First-principles data

Ga3Al2As2Sb3 (I-4m2), (100) surface, 8.4 Å film by PBEsol (remark: doubtful: the cells may differ in a second way, such as a distortion that only some of them made, so their differences needn't come from the stated change) => electron affinity 4.14 eV